{"compound": "SiMe(tBu)(NMe2)2, 200 °C", "method": "B3LYP-D3(BJ)", "saddle energy on oxide [eV]": 0.41, "reaction energy on oxide [eV]": -0.93}
{"compound": "SiH(tBu)(iPr)(NMe2), 200 °C", "method": "Our DFT code (PBE-D3)", "saddle energy on oxide [eV]": 0.17, "reaction energy on oxide [eV]": -0.68}
{"compound": "SiMe(iPr)2(NMe2), 150 °C", "method": "PySCF (B3LYP, small basis)", "saddle energy on oxide [eV]": 0.74, "reaction energy on oxide [eV]": -0.80, "log10 of the selectivity for oxide": 12.6}